Simulation summary

We ran transition-state theory on optB88-vdW//r²SCAN+rVV10 on the reaction Mo(CO)6 → Mo(CO)5* + CO* at a full inhibitor layer of 1,2,4-triazole (bound by triazole → C2H2N3* + ½ H2; 5.6 per nm²), less one molecule per cell, on pristine (100) surface of TiN (cell footprint 1.78 nm², gas pressure set to 10 Pa) (remark: not checked against measurements; from a constrained structure, not a true saddle; its electronic state is in doubt; with estimated vibrations) and found that its log10 of the rate constant of the reaction from the adsorbed state in s⁻¹ (250 °C) is -30.9.
We ran transition-state theory on ωB97M-V//r²SCAN+rVV10 on the reaction Ru(acac)(CO)2* + H2 → RuH(CO)2* + Hacac on methylated amorphous SiO2 (a model of SiOCH), with 2.8 Si-CH3 and 1.4 OH per nm², carrying the product of O-H* + Ru(acac)2(CO)2 → O-Ru(acac)(CO)2* + Hacac (cell footprint 1.45 nm², gas pressure set to 10 Pa) (remark: not checked against measurements; one patch of a glass that a learned potential made; the slab may have a lower form) and found that its log10 of the net rate per site in s⁻¹, ignoring competing reactions (150 °C) is -3.4, its log10 of the net rate per site in s⁻¹, ignoring competing reactions (250 °C) is -2.3, its log10 of the net rate per site in s⁻¹, ignoring competing reactions (350 °C) is -1.6 and its log10 of the net rate per site in s⁻¹, ignoring competing reactions (450 °C) is -1.1.
When the reaction MoCl5 → MoCl4* + Cl* at a full inhibitor layer of (dimethylamino)trimethylsilane (bound by SiMe3(NMe2) + F* → C2H6N* + SiC3H9F; 2.5 per nm²) on amorphous HfO2 with 6.7 F per nm² (1.19 nm² cell, gas at 10 Pa) is calculated with transition-state theory on optB88-vdW//r²SCAN+rVV10 (remark: not checked against measurements; a surface atom is drawn up, over an unknown barrier; one patch of a glass that a learned potential made; the product can fall back, so it assumes a further step that takes 1 s; the slab has a lower form; with estimated vibrations), the log10 of the net rate per site in s⁻¹, ignoring competing reactions (250 °C) is -1.9, the log10 of the net rate per site in s⁻¹, ignoring competing reactions (400 °C) is -4.5 and the log10 of the net rate per site in s⁻¹, ignoring competing reactions (550 °C) is -6.1.
When the reaction C5H7N2* + H2 → IMe + H* at a full inhibitor layer of 1,3-dimethylimidazol-2-ylidene (bound by IMe → C5H7N2* + ½ H2; 3.4 per nm²) on bare copper(111) (cell footprint 1.48 nm², gas pressure set to 10 Pa) is calculated with transition-state theory on rev-vdW-DF2//r²SCAN+rVV10 (remark: r2SCAN+rVV10 missed its lab check on layers' densities and losses; a higher saddle may lie on the way), the Arrhenius activation energy of the reaction from the adsorbed state (250 °C) is 0.85 eV, the log10 of the rate constant of the reaction from the adsorbed state in s⁻¹ (250 °C) is 2.2, the log10 of the reverse rate constant in s⁻¹ (250 °C) is -0.5 and the log10 of the reaction probability per collision (250 °C) is -10.3.